Calculated properties

With AM05, we obtain for Ga2Cu9Au (space group P3m1, #156) (remark: doubtful: it includes the strain energy of another functional's geometry) an E_form of 0.07 eV atom⁻¹.
With PBE, we obtain for ordered Hf0.5Zr0.5O2 (space group Pc, #7) an E_form of -3.46 eV atom⁻¹.